According to HSE, rhombohedral BaEuPBr (R3m) has a calculated least direct gap of 1.18 eV.
At the r²SCAN shifted to the HSE06 gap level, Na6InCl8 (Fm-3m) shows a direct absorption at 589 nm of 0.00 per μm and an efficiency of an ideal solar cell 0.5 μm thick by direct absorption of 4.0 %.
At the r²SCAN level, hexagonal Zr-Cu-Sn compound Zr5CuSn3 (P63/mcm) shows a states at Fermi level with spin-orbit coupling of 0.75 per eV per atom.
At the r²SCAN level, tetragonal ordered Mg0.5Cd0.5S (I-42d) shows an elastic constant (C11) of 73.6 GPa, an elastic constant (C12) of 53.1 GPa, an elastic constant (C13) of 53.0 GPa, an elastic constant (C33) of 74.3 GPa, an elastic constant (C44) of 28.4 GPa and an elastic constant (C66) of 28.5 GPa.
At the r²SCAN level, tetragonal La-Rh-Ir-Sn compound La2Rh3IrSn4 (P-4m2) (remark: metallic, and in good metals electrons carry most of the heat) shows a bulk over shear modulus of 3.60, a longitudinal sound speed of 4.21 km/s, a transverse sound speed of 1.90 km/s, a mean sound speed of 2.14 km/s, a Debye temperature of 228 K and a minimum lattice thermal conductivity of 0.57 W/(m K).
At the r²SCAN+rVV10 level, monoclinic YSe2Cl2 (C2/m) shows a hole density of states mass of 4.8 m_e, an effective density of valence states at 300 K of 2.7e+20 per cm³ and a distance to the next valence band of 0.65 eV.
At the r²SCAN+rVV10 level, rhombohedral Rb2HgNbBr6 (rubidium mercury niobium bromide) (R-3m) shows a sizes of spin moments (with spin-orbit coupling, Nb) of 0.70 μB and a net spin moment (with spin-orbit coupling) of 1.00 μB per formula unit.
At the r²SCAN+rVV10 level, triclinic C16H11N3 (P-1) shows a shear modulus of 4.6 GPa, a Young's modulus of 12.2 GPa, a Poisson ratio of 0.33, a density of 1.44 g/cm³, a hydrostatic bulk modulus of 11.6 GPa and a universal anisotropy index of 6.2.
At the r²SCAN level, tetragonal CaY2MgO (calcium yttrium magnesium oxide) (P4/mmm) shows a mean Bader basin volume (Ca) of 15.4 Å³, a mean Bader basin volume (Y) of 25.1 Å³, a mean Bader basin volume (Mg) of 35.5 Å³ and a mean Bader basin volume (O) of 14.8 Å³.
At the r²SCAN level, Y4GeSe3 (I4/mmm) shows a mean Bader charge (Y) of 1.73 e, a mean Bader charge (Ge) of -2.16 e and a mean Bader charge (Se) of -1.59 e.
According to HSE, triclinic C12H20Cl2PdS2 (P-1) has a calculated least direct gap of 3.50 eV and a calculated band gap with spin-orbit coupling of 3.35 eV.
At the r²SCAN level, V9W4 (R-3m) shows a states at the Fermi level per eV per atom of its element (V 3d) of 0.57 and a states at the Fermi level per eV per atom of its element (W 5d) of 0.38.
At the r²SCAN level, orthorhombic Sc-Au compound ScAu3 (Pmmn) shows a resistivity times mean free path along worst axis of 21.9 ×10⁻¹⁶ Ω m².
According to r²SCAN+rVV10, tetragonal La5As4S (I4/mmm) has a formation energy of -1.98 eV/atom.
At the r²SCAN level, orthorhombic Nb2NiB3 (niobium nickel boride) (Fmmm) shows a plasma frequency of 3.06 eV, a rms Fermi velocity of 4.58 ×10⁵ m/s, a resistivity times mean free path of 25.1 ×10⁻¹⁶ Ω m², a lowest plasma frequency of 2.80 eV, a highest plasma frequency of 3.39 eV and a resistivity times mean free path along best axis of 21.2 ×10⁻¹⁶ Ω m².
At the r²SCAN level, La2MgAl (P4/mmm) shows an interband ε2 (3 eV) of 12 and an interband ε2 (5 eV) of 3.6.
According to r²SCAN, monoclinic SrPd4P6 (strontium palladium phosphide) (C2/c) has an energy above hull of 18 meV/atom, a cohesive energy of 4.17 eV/atom and a density of 6.07 g/cm³.
At the r²SCAN level, Sc3Cu (Pnma) shows a states at the Fermi level of 0.38 per eV per atom.
At the r²SCAN level, orthorhombic Y-Zn compound YZn (Cmcm) shows a plasma frequency of 3.76 eV, a rms Fermi velocity of 3.84 ×10⁵ m/s, a resistivity times mean free path of 14.5 ×10⁻¹⁶ Ω m², a lowest plasma frequency of 2.91 eV, a highest plasma frequency of 4.49 eV and a resistivity times mean free path along best axis of 10.9 ×10⁻¹⁶ Ω m².
According to r²SCAN, tetragonal Rh-Cu-Zn compound RhCu2Zn5 (I4/mmm) has a nearest neighbours (Cu–Zn) of 2.53 Å, a nearest neighbours (Rh–Zn) of 2.66 Å and a nearest neighbours (Zn–Zn) of 2.66 Å.
According to r²SCAN, Fe3Ni6Ir (P21/m) has an electrons per atom (filled shells, Fe 3d) of 6.6, a band centre from the Fermi level (filled shells, Fe 3d) of -3.32 eV, an electrons per atom (filled shells, Ni 3d) of 8.8, a band centre from the Fermi level (filled shells, Ni 3d) of -2.45 eV, an electrons per atom (filled shells, Ir 5d) of 8.1 and a band centre from the Fermi level (filled shells, Ir 5d) of -3.81 eV.
According to r²SCAN, orthorhombic Ca-Mg-Pt compound CaMgPt (Pnma) has a quadrupole coupling size (Mg) of 1.79 MHz and a highest NQR line (Mg) of 0.534 MHz.
At the r²SCAN level, rhombohedral boron carbide shows an electrons per atom (filled shells, B 2p) of 2.3, a band centre from the valence band top (filled shells, B 2p) of -4.52 eV, an electrons per atom (filled shells, C 2p) of 2.9 and a band centre from the valence band top (filled shells, C 2p) of -6.34 eV.
At the r²SCAN+U+rVV10 level, MnInBr3 (Pnma) shows a volume of 28.3 Å³/atom.